a slab model of the orthorhombic Pca21 Hf₀.₅Zr₀.₅O₂ (111) surface (free-standing, 3 cation layers) (polarized along c, alternating planes of hafnium and zirconium, 4 oxygen per 45 Å² of each face exchanged for 2 fluorine apiece) was studied in r²SCAN on r²SCAN+rVV10 geometries (remark: not checked against measurements; includes the effect of the field from its faces' net charge; it may have no barrier to the lower form; only metastable), where its area-normalized excess energy ΔE/2A (average of both faces, relative to the crystal and free HF and H₂O at 0 K) equals -0.951 J/m2, its energy above the monoclinic bulk (space group P21/c), with HF and H₂O referenced to the free molecules at 0 K equals -394.2 meV per cation and its oxygen-to-fluorine substitution energy of the bare film per O replaced by 2 F (reactant HF, byproduct H₂O, negative if favorable) equals -1.632 eV.
Within r²SCAN on r²SCAN+rVV10 geometries, a slab model of the orthorhombic Pca21 HfO₂ (011) surface (free-standing, 8 cation layers) (biaxially strained by -3%, bare surfaces, polar axis [001]) (remark: not checked against measurements; includes the effect of the field from its faces' net charge; it may have no barrier to the lower form; only metastable) is found to have a (E_slab − N·E_bulk)/(2A), with E_bulk at the same strain as the slab of 2.214 J/m2 and an E − E_bulk(monoclinic P21/c, unstrained) of 757.2 meV per cation.
a free-standing (110) film of 3 cation layers cut from polar orthorhombic (Pca21) ZrO2 (polar axis c, bare) was studied in HSE06 on r²SCAN+rVV10 geometries (remark: not checked against measurements; the film left that phase as it relaxed, and what it became depends on the search), where its slab energy in excess of the bulk crystal divided by the total area of both surfaces equals 1.428 J/m2, its ΔE_tot w.r.t. the bulk P21/c phase equals 1166.6 meV per cation and its abs. face-to-face vacuum-level offset equals 0.00 eV.